crystal  symmetry  case  theory  remark  (+/-) level relative to the valence band maximum [eV]  (+/-) level's depth below the conduction band minimum [eV]
K-phase YSiO₂N  C2/c  O_N, site 8f at 0.1 0.34 0.12  HSE06  By its imaginary polar vibration the perfect crystal would distort at 0 K, and these numbers are for the undistorted form  4.66  1.11